Computed values

| Formula | Space group | Theory | E_form [eV/atom] |
|---|---|---|---|
| V5Si | Cmmm, #65 | PBEsol | -0.27 |
| TaRuN2 | P321, #150 | PET-OMAD-S (machine-learned potential) | -0.40 |